compound	case	method	remark	total energy relative to the AbC AcB stacking [meV per unit cell]	vertical distance between the nearest atomic planes of adjacent layers [Å]	ΔV (top vacuum − bottom vacuum) [mV]
a bilayer of SnSSe (S-Sn-Se from the bottom) on ZrS2 midway between AbC AcB and AbC BaC stacking	sites lettered from the bottom, anions in capitals, strained to a common lattice	DFT-LDA	not checked against measurements	22.90	2.919	320.3
heterobilayer of PtSSe atop SnS₂ obtained from AbC CbA stacking by shifting the upper layer 7/12 of the cell's long diagonal, S-Pt-Se from the bottom	strain-matched to a common lattice, stacking letters run upward with anion sites capitalized, AbC AcB falls at 1/3	r2SCAN+rVV10	not checked against measurements	10.28	3.043	568.2